Calculated properties

crystal, symmetry, case, theory, remark, energy of substitution [eV]
W3MoO12, Pmm2, "V substituting for W (site 2 of 2), 1 in 6", rVV10, doubtful: it includes the strain energy of another functional's geometry, 1.66
tantalum niobium oxide (TaNbO5), "Pm, no. 6", "N-for-O substitution (site 5 of 5), 1 of 20 replaced", MACE-MPA-0 (machine-learned potential), doubtful, 4.23
GaP, P3m1, "O substituting for P, 1 in 18", GGA-PBE, doubtful, -0.60
rutile NiF2, "P4_2/mnm, no. 136", "Cr-for-Ni substitution, 1 of 8 replaced", GGA-PBEsol, not the ground state; doubtful, -2.18
molybdenum chromium nitride (Mo3CrN4), "P-3m1, no. 164", "Al-for-Cr substitution, 1 of 4 replaced", GGA-PBEsol, -, -0.44
barium silver tin sulfide (BaAg2SnS4), "I222, no. 23", "Bi-for-Sn substitution, 1 of 4 replaced", GGA-PBEsol, -, 1.30
YBe2N2Br, "P-6m2, no. 187", "Te-for-Br substitution, 1 of 4 replaced", GGA-PBEsol, doubtful: it includes the strain energy of another functional's geometry, 0.87
intermetallic BaFe2Al9, "P6/mmm, no. 191", "Cr-for-Fe substitution, 1 of 4 replaced", r²SCAN, doubtful: it includes the strain energy of another functional's geometry, 0.84
yttrium scandium aluminum nitride (YSc3AlN5), "Cm, no. 8", "O-for-N substitution (next to 4 Sc and 2 Y), 1 of 15 replaced", MACE-MPA-0 (machine-learned potential), -, -3.47
Sb2Se3, "Pnma, no. 62", "P-for-Se substitution (2-fold site), 1 of 24 replaced", revPBE+D3(BJ), doubtful: it includes the strain energy of another functional's geometry, 1.43
4H-SiC, -, "Al-for-Si substitution (site 1 of 2), 1 of 16 replaced", r2SCAN+D3(BJ), doubtful: it includes the strain energy of another functional's geometry, 1.77
SnGe7Si2, Cm, "As substituting for Ge (site 4 of 7), 1 in 21", PET-MAD-S 1.6 (machine-learned potential), -, 0.43